Calculated properties

At the r²SCAN level, CdCs4Sn2Zn (C2/m) shows an average volume per atom of 45.6 Å3/atom.

At the PBEsol level, Gd3NSn (Pm-3m) shows an average volume per atom of 22.0 Å3/atom.